Computed values

1. rocksalt yttrium bismuthide (Fm-3m, No. 225): Eliashberg theory (on r²SCAN's linear response, with PBEsol's spin-orbit correction) thermodynamic critical field at 0 K 0 mT
2. CaBi (P6₃/mmc, No. 194): derived from Eliashberg theory (on r²SCAN's linear response, with PBEsol's spin-orbit correction) thermodynamic critical field at 0 K 0 mT
3. Zr5Sn3N (P63/mcm): derived from Eliashberg theory (on r²SCAN's linear response, with PBEsol's spin-orbit correction) thermodynamic critical field at 0 K 5 mT
4. CaY₂Te₃ (P-3m1, No. 164): derived from Eliashberg theory (on r²SCAN's linear response, with PBEsol's spin-orbit correction) thermodynamic critical field at 0 K 6 mT
5. SrAu3In3 (Pmmn): derived from Eliashberg theory (on r²SCAN's linear response, with PBEsol's spin-orbit correction) thermodynamic critical field at 0 K 2 mT